Calculated properties

compound  space group  method  result
C₆H₁₀Cl₆O₂  P2₁/c, #14  r2SCAN+rVV10 shifted to the HSE06 gap  energy at which direct absorption first reaches 1 per micrometre 5.46 eV; theoretical absorption threshold measured from the band-gap energy 0.17 eV; energy at which direct absorption first reaches 10 per micrometre 7.33 eV; linear absorption coefficient (direct transitions, 589 nm) 0.00 per μm; η_max of an ideal 0.5 μm thick solar cell (direct transitions only) 0.0 %
FePd₃Au₂  Cmmm, #65  r2SCAN  magnetisation μ0M 0.53 T; P(EF) -44 %
Y₃ZnN  Pnma, #62  r2SCAN  N quadrupolar coupling constant CQ (absolute value) 0.249 MHz; N NQR frequency ν_NQR (highest line) 0.221 MHz
Ca₃TlN  Pm3̄m, #221  r2SCAN  reflectance at a wavelength of 450 nm 16 %; reflectance at a wavelength of 550 nm 28 %; reflectance at a wavelength of 633 nm 27 %; reflectance at a wavelength of 650 nm 26 %
Pd₄AuAs  C2/m, #12  r2SCAN  As-site Vzz 11.7 ×10²¹ V/m²; asymmetry parameter η of the As EFG tensor 0.19; As quadrupolar coupling constant CQ (absolute value) 88.0 MHz; As NQR frequency ν_NQR (highest line) 44.3 MHz
Pt9Al2Sn  P4/mmm  r2SCAN  average Pt Bader charge -0.62 e; average Al Bader charge 2.17 e; average Sn Bader charge 1.21 e
C₄H₁₈Cl₆Hg₃N₂O₂S₂  P1̄, #2  r2SCAN+rVV10  C 2p orbital occupancy per atom 2.9; VBM-referenced center of mass of the occupied C 2p partial DOS -5.04 eV; O 2p orbital occupancy per atom 5.0; VBM-referenced center of mass of the occupied O 2p partial DOS -3.91 eV; S 3p orbital occupancy per atom 4.3; VBM-referenced center of mass of the occupied S 3p partial DOS -2.66 eV
C15H13ClN2O  P21  r2SCAN+rVV10 shifted to the HSE06 gap  b-axis refractive index at 589 nm 1.73; index of refraction for 589 nm light polarized perpendicular to the bc-plane 1.84; c-axis refractive index at 589 nm 1.96
CaAgAl₃  Cmcm, #63  r2SCAN  V/N 20 A^3/atom
CaCuSeF  P4/nmm, #129  r2SCAN  mh (∥ ab) 0.71 m_0
HfZrCSe  P6₃mc, #186  r2SCAN  Hf 5d partial density of states at the Fermi level per eV per Hf atom 0.24; Zr 4d partial density of states at the Fermi level per eV per Zr atom 0.32; C 2p partial density of states at the Fermi level per eV per C atom 0.027; Se 4p partial density of states at the Fermi level per eV per Se atom 0.021
TiGaAl4  Cmc21  r2SCAN  reflectance at a wavelength of 450 nm 64 %; reflectance at a wavelength of 550 nm 63 %; reflectance at a wavelength of 633 nm 63 %; reflectance at a wavelength of 650 nm 64 %
Mg₇Al  I4/mmm, #139  r2SCAN  elastic shear modulus 25.3 GPa; Young modulus 63.6 GPa; Poisson ratio 0.25; theoretical density 1.89 g cm⁻³; bulk modulus (K) 43.3 GPa; elastic anisotropy index Aᵁ 0.28
Fe₂Rh  Cmmm, #65  r2SCAN  V/N 13 A^3/atom
Mg₃Ti₂O₇  Cmc2₁, #36  r2SCAN  V/N 10 A^3/atom
K₂NaMoF₆  Fm3̄m, #225  r2SCAN+U  average K Bader charge 0.91 e; average Na Bader charge 0.90 e; average Mo Bader charge 2.13 e; average F Bader charge -0.81 e
Ba₂ScTeO₆  Fm3̄m, #225  r2SCAN  absorptive part of the interband relative permittivity at 3 eV 0.24; absorptive part of the interband relative permittivity at 5 eV 0.95
Tl3Ac2NpS6  C2/m  r2SCAN+rVV10  conduction-band density-of-states effective mass 1.8 m_0; CB effective density of states at room temperature 6.2e+19 cm^-3; ΔE to next CB (same spin) 0.08 eV; valence-band hole effective mass 20 m_0; DOS effective mass m*_DOS (holes) 9.4 m_0; Nv at room temperature 7.2e+20 cm^-3
SbS2  P21  r2SCAN + SOC  spin-orbit-induced spin splitting in the valence band 2 meV; magnitude of the conduction-band spin splitting 39 meV
K₂Pt(CN)₆  P3̄1m, #162  r2SCAN  mh (∥ ab) 16 m_0; m*h,∥c 2.8 m_0
MnNi2Zn  Fm-3m  r2SCAN  elastic tensor component C11 213 GPa; elastic tensor component C12 138 GPa; elastic tensor component C44 130 GPa
BiMgCrO5  P21/c  r2SCAN+U  average Bi Bader charge 1.97 e; average Mg Bader charge 1.77 e; average Cr Bader charge 2.11 e; average O Bader charge -1.17 e
TiCu₄ZnIn₂  P4/mmm, #123  r2SCAN  ρλ along the worst axis 21.3 ×10⁻¹⁶ Ω m²
Y6Bi2SbTe3  C2/m  r2SCAN+rVV10  Y 4d orbital occupancy per atom 2.1; Bi 6s orbital occupancy per atom 1.6; occupied Bi 6s band centre relative to EF -11.58 eV; Bi 6p orbital occupancy per atom 3.9; occupied Bi 6p band centre relative to EF -2.97 eV; Sb 5s orbital occupancy per atom 1.5